formula, space group, functional, mass per unit volume [g/cm³], nearest-neighbor distance averaged over all atoms [Å], lattice parameter along the a axis [Å], length of lattice vector c [Å], average Ni-site bond length (14 nearest neighbors) [Å]
Ru2NiAl4, "R-3m, #166", r2SCAN, 6.174, 2.490, 4.168, 19.77, 2.703